Computed values

Task: estimate the HSE06-D3(BJ)//r2SCAN+rVV10 with a CCSD(T) cluster correction result for the etch step (*O)2SiF2 + FNO(g) → (*O)SiF3 + *ONO (FNO breaking the Si-O back bond; once the site has reacted with 1 HF) on a-SiO2 with 4.1 F atoms/nm² (cleavage of the 1.60 Å bond of the Si initially coordinated by F at 1.56 and 1.57 Å and O at 1.60 and 1.60 Å, cell area 1.45 nm²) (remark: not checked against measurements; one patch of a glass that a learned potential made; one site of one small amorphous model; the surface is metastable, as it has a lower form).
Answer: adsorption energy before reaction (negative if bound) -0.29 eV and reaction energy (from the separated reactants to the product) -0.18 eV